Calculated properties

m-hafnium oxide, B<sub>Hf</sub> defect, charge -1, C1 symmetry, atom: the defect's B, with 3 O and 1 Hf as neighbours by r²SCAN -> single-atom spring constant k<sub>max</sub> along the stiffest direction with all other atoms clamped 52.4 eV/Å², on-site force constant along the intermediate principal axis (all other atoms fixed) 38.3 eV/Å², lowest eigenvalue of the single-atom Hessian (all other atoms frozen) 16.4 eV/Å²
β-Si3N4 (space group P63/m), interstitial Si, charge -3, C3h symmetry, atom: the defect's Si, with 3 Si and 3 N as neighbours by r²SCAN -> single-atom spring constant k<sub>max</sub> along the stiffest direction with all other atoms clamped 21.3 eV/Å², on-site force constant along the intermediate principal axis (all other atoms fixed) 21.2 eV/Å², lowest eigenvalue of the single-atom Hessian (all other atoms frozen) 5.37 eV/Å²
corundum (alumina), N<sub>O</sub>–H<sub>i</sub>, charge 0, C1 symmetry, atom: the defect's H, with 1 N as neighbours by r²SCAN -> single-atom spring constant k<sub>max</sub> along the stiffest direction with all other atoms clamped 40.0 eV/Å², on-site force constant along the intermediate principal axis (all other atoms fixed) 5.64 eV/Å², lowest eigenvalue of the single-atom Hessian (all other atoms frozen) 2.81 eV/Å², harmonic zero-point energy difference (H minus D) 95 meV
diamond cubic silicon, Bi<sub>Si</sub>–N<sub>i</sub>, charge +1, Cs symmetry, atom: the defect's N, with 3 Si as neighbours by r²SCAN -> single-atom spring constant k<sub>max</sub> along the stiffest direction with all other atoms clamped 36.8 eV/Å², on-site force constant along the intermediate principal axis (all other atoms fixed) 22.8 eV/Å², lowest eigenvalue of the single-atom Hessian (all other atoms frozen) 3.27 eV/Å²
bixbyite indium oxide, F<sub>O</sub>–N<sub>O</sub>, charge 0, C1 symmetry, atom: the defect's N, with 4 In as neighbours by r²SCAN -> single-atom spring constant k<sub>max</sub> along the stiffest direction with all other atoms clamped 21.1 eV/Å², on-site force constant along the intermediate principal axis (all other atoms fixed) 15.8 eV/Å², lowest eigenvalue of the single-atom Hessian (all other atoms frozen) 12.7 eV/Å²
4H-silicon carbide, C<sub>Si</sub>–H<sub>i</sub>, 4H polytype, charge 0, Cs symmetry, atom: the defect's C, with 3 C and 1 H as neighbours by r²SCAN -> single-atom spring constant k<sub>max</sub> along the stiffest direction with all other atoms clamped 26.4 eV/Å², on-site force constant along the intermediate principal axis (all other atoms fixed) 26.0 eV/Å², lowest eigenvalue of the single-atom Hessian (all other atoms frozen) 11.4 eV/Å²
β-gallium oxide, F<sub>O</sub>–H<sub>i</sub>, charge 0, at a 3-fold site of O, C1 symmetry, atom: the defect's H, with 2 Ga as neighbours by r²SCAN -> single-atom spring constant k<sub>max</sub> along the stiffest direction with all other atoms clamped 12.2 eV/Å², on-site force constant along the intermediate principal axis (all other atoms fixed) 6.39 eV/Å², lowest eigenvalue of the single-atom Hessian (all other atoms frozen) 3.74 eV/Å², harmonic zero-point energy difference (H minus D) 74 meV
alpha-quartz silica, B<sub>i</sub> defect, charge +3, C2 symmetry, atom: the defect's B, with 4 O as neighbours by r²SCAN -> single-atom spring constant k<sub>max</sub> along the stiffest direction with all other atoms clamped 34.3 eV/Å², on-site force constant along the intermediate principal axis (all other atoms fixed) 21.6 eV/Å², lowest eigenvalue of the single-atom Hessian (all other atoms frozen) 20.3 eV/Å²
wurtzite GaN (space group P63mc), B on Ga's site next to Mg on Ga's site, charge -1, C1 symmetry, atom: the defect's B, with 4 N as neighbours by r²SCAN -> single-atom spring constant k<sub>max</sub> along the stiffest direction with all other atoms clamped 19.0 eV/Å², on-site force constant along the intermediate principal axis (all other atoms fixed) 14.4 eV/Å², lowest eigenvalue of the single-atom Hessian (all other atoms frozen) 13.7 eV/Å²